Simulation summary

amorphous GaZnO_x (Ga/Zn = 2/1), 24 Zn atoms, pristine structure from quench run 4
functional: r2SCAN with semicore states
remark: such values missed their lab check; a learned potential made the glass
average magnitude of the ⁶⁷Zn quadrupole coupling constant C_Q over all Zn atoms: 20.4 MHz
site-averaged magnitude of the ⁶⁷Zn NMR quadrupolar coupling C_Q (23 sites with 4 O in the first coordination shell): 19.4 MHz

amorphous oxide with a metal composition of In:Ga:Zn = 4:1:1, 12 Zn atoms, pristine structure from quench run 7
functional: r2SCAN with semicore states
remark: such values missed their lab check; a learned potential made the glass
average magnitude of the ⁶⁷Zn quadrupole coupling constant C_Q over all Zn atoms: 22.7 MHz
site-averaged magnitude of the ⁶⁷Zn NMR quadrupolar coupling C_Q (8 sites with 4 O in the first coordination shell): 21.9 MHz
site-averaged magnitude of the ⁶⁷Zn NMR quadrupolar coupling C_Q (3 sites with 5 O in the first coordination shell): 16.2 MHz